Mo(110), with half a layer of O in threefold hollows (2×1), then modified (added Cl: 3.6 per nm²), recoil ejection of Cl from the surface, topmost Cl, bonded to 3 Mo atoms of the slab, initial velocity along the outward normal, 1.12 nm² supercell, T = 0 K by r²SCAN -> mean length of its Cl-Mo bonds to the surface before the kick 2.56 Å, Bader charge on the kicked Cl atom before the kick -0.51 e, mean partial charge from Bader analysis on the molybdenum attached to it before momentum transfer 0.57 e